PBEsol at r2SCAN's lattice run on cubic gallium monoarsenide, pair made of copper replacing gallium and nitrogen replacing arsenic, C3v-symmetric defect, net charge -2 finished: mean distance from N to 3 Ga neighbours (for the defect's N, 64-site cell, one k-point) = 1.995 Å